{"formula": "GaB4P5", "sg": "Cm", "case": "biaxially strained by +1.2% in the (001) plane", "xc": "LAK", "electron effective mass [m_0]": 0.32}